Calculated properties

LDA run on CdZn2Te3 in I-4m2, strained +4.5% in shear between [001] and [110] finished: energy relative to the unstrained cell = 3.907 meV/atom, shear stress = 1.011 GPa
r²SCAN run on In3Ga2As5 in R3m, +1.6% biaxial strain in the (11-20) plane, other dimensions held finished: energy relative to the unstrained cell = 5.758 meV/atom, mean in-plane stress, positive in tension = 2.228 GPa
PET-OMat-S (machine-learned potential) run on NbMoGe2Si2 in Pm, -1.5% equibiaxial strain in (001) finished: energy relative to the unstrained cell = 7.102 meV/atom, mean in-plane stress, positive in tension = -4.941 GPa
PET-OMat-S (machine-learned potential) run on RuCo2Ni2Si10 in R3m, +1.2% biaxial strain in the (0001) plane finished: energy relative to the unstrained cell = 2.264 meV/atom, mean in-plane stress, positive in tension = 2.218 GPa
GGA-PBEsol run on ordered InP0.875As0.125 in Fmm2, +1% equibiaxial strain in (001) finished: energy relative to the unstrained cell = 1.362 meV/atom, mean in-plane stress, positive in tension = 0.840 GPa
GFN1-xTB (tight binding) run on ordered Ge0.75Si0.25 in P3m1, -0.75% equibiaxial strain in (0001) finished: energy relative to the unstrained cell = 1.375 meV/atom, mean in-plane stress, positive in tension = -1.226 GPa
GFN1-xTB (tight binding) run on MoSe2, sheet, +1% uniaxial strain along the shortest lattice vector, other dimensions fixed finished: energy relative to the unstrained cell = 0.780 meV/atom, uniaxial stress, positive in tension = 0.751 N/m
Stillinger-Weber (force field) run on CdHg3Te4 in P-4m2, +4.5% shear strain between [100] and [001] finished: energy relative to the unstrained cell = 4.018 meV/atom, shear stress = 0.845 GPa
rigid-ion Morse (force field) run on rutile GeO2, (110)-plane biaxial strain: +2.25%, cell clamped out of plane finished: energy relative to the unstrained cell = 20.05 meV/atom, mean in-plane stress, positive in tension = 14.36 GPa
rigid-ion Morse (force field) run on Ni4SiGeO8 in F-43m, (001)-plane biaxial strain: -4.5%, cell clamped out of plane finished: energy relative to the unstrained cell = 64.00 meV/atom, mean in-plane stress, positive in tension = -26.28 GPa
PET-MAD-S 1.6 (machine-learned potential) run on NbW2CN2 in Cm, +0.75% biaxial strain in the (001) plane finished: energy relative to the unstrained cell = 1.876 meV/atom, mean in-plane stress, positive in tension = 3.848 GPa
PET-MAD-S 1.6 (machine-learned potential) run on WC-type NbN, (0001)-plane biaxial strain: -4.5%, cell clamped out of plane finished: energy relative to the unstrained cell = 89.38 meV/atom, mean in-plane stress, positive in tension = -31.61 GPa
MACE-MPA-0 (machine-learned potential) run on stishovite (SiO2), -2.4% uniaxial deformation along [110] finished: energy relative to the unstrained cell = 8.071 meV/atom, uniaxial stress, positive in tension = -13.61 GPa
GGA-PBEsol run on vacancy-ordered double perovskite Cs2TiCl6, strained +2.25% in shear between [110] and [001] finished: energy relative to the unstrained cell = 0.351 meV/atom, shear stress = 0.170 GPa
PET-OMAD-S (machine-learned potential) run on Li4NCl in R-3m, -2% equibiaxial strain in (0001) finished: energy relative to the unstrained cell = 3.598 meV/atom, mean in-plane stress, positive in tension = -2.418 GPa
MACE-MPA-0 (machine-learned potential) run on VNb2TaC4 in R3m, +1.5% uniaxial strain along [0001], other dimensions held finished: energy relative to the unstrained cell = 3.764 meV/atom, uniaxial stress, positive in tension = 7.363 GPa